First-principles data

With LAK on r²SCAN geometries, we obtain for an O vacancy holding one H (charge 0; as H on metal; the missing O was bonded to 1 In and 3 Zn; nearest metals Zn at 2.0 Å, Zn at 2.3 Å, Zn at 2.3 Å, In at 2.4 Å and Zn at 2.7 Å) in amorphous In-Zn oxide (In:Zn = 1:2) (remark: not checked against measurements; a learned potential made the glass; it may ionize in a larger cell; this form is never the stable one in HSE06) a standard deviation of the complete electron paramagnetic resonance line shape from hyperfine coupling to indium, gallium and hydrogen nuclei of 5.0 mT, an RMS field spread σB of the whole In, Ga and H EPR hyperfine pattern about its center of gravity (largest single-nucleus contribution excluded) of 4.2 mT and a normalized participation ratio of the spin density (~160-atom cell) of 0.051.
Calculations on substitutional N on the C site at the Si core of the vacancy Frank partial in silicon carbide (SiC) [P6₃mc, no. 186] (4H polytype, b = 1/4[0001], ξ along ⟨11-20⟩, faulted (0001) plane, lowest-energy core among those searched, 12.3 Å line length per defect) with DFT-r2SCAN yield a nearest-neighbour distance of N in the bulk, charge state +1 of 1.91 angstrom and a net charge on the nitrogen atom from Löwdin population analysis, for the bulk defect with total charge +1 of -0.87 e.
Calculations on CH₃CH₂OH* dissociation to CH₂CH₂OH* + H* on CO/Ru(0001) with 9.8 CO species/nm² (surface cell area 1.02 nm²) with harmonic transition-state theory on optB88-vdW//rev-vdW-DF2 (remark: the same calculation in rev-vdW-DF2 missed its lab check on clean surfaces' barriers) yield a log10(kf/s⁻¹) at 200 °C of 0.6, a log10(kf/s⁻¹) at 300 °C of 2.7, a log10(kf/s⁻¹) at 400 °C of 4.1 and a log10 of the reverse rate constant in s⁻¹ at 300 °C, per site at unit coverages of 3.9.
With r²SCAN+rVV10, we obtain for a shorted capacitor of wurtzite Zn0.67Mg0.33O (0001) between W(110) electrodes (8 cation planes thick, ordered alloy with zigzag chains of the rarer cation, bcc W strained to fit the film, single domain) (remark: not checked against measurements; the electrode is strained by up to 5.7%; an interface reacted; carriers spilled into the film in r2SCAN+rVV10, so barriers and fields reflect a pinned band edge, not the interface) a ratio of the out-of-plane polarization in the middle of the film to that of the bulk of 102 %.